We ran HISS+SOC on the (11-20) surface plane of Ti2Ge (P6_3/mmc) (13.4 Å film) and found that its computed Eg is 0.00 eV.
When the (101) surface plane of Ti4RhPd (P4/mmm) (11.6 Å film) is calculated with HSE12s, the computed Eg is 0.00 eV.